First-principles data

A F_i center in nickel disilicide (Fm-3m) (HF and H2 partial pressures of 1 bar each, compound formation neglected) was studied in PBEsol on rescaled r2SCAN geometries (remark: not checked against measurements), where its log10 of the solubility in F atoms per host atom (100 °C) equals -34.2, its log10 of the solubility in F atoms per host atom (400 °C) equals -21.0 and its log10 of the solubility in F atoms per host atom (800 °C) equals -14.8.

Within DFT-r2SCAN, a F_i center in vanadium metal (Im-3m) (HF and H2 partial pressures of 1 bar each, compound formation neglected) (remark: not checked against measurements; run without spin, though r2SCAN would give the crystal moments) is found to have a log10 of the solubility in F atoms per host atom (100 °C) of -7.8, a log10 of the solubility in F atoms per host atom (400 °C) of -6.2 and a log10 of the solubility in F atoms per host atom (800 °C) of -5.4.

A F_i center in vanadium disilicide (P6_222) (F2 partial pressure of 1 bar, provided no compound precipitates) was studied in DFT-r2SCAN (remark: not checked against measurements), where its log10 of the solubility in F atoms per host atom (100 °C) equals -23.7, its log10 of the solubility in F atoms per host atom (400 °C) equals -15.1 and its log10 of the solubility in F atoms per host atom (800 °C) equals -11.1.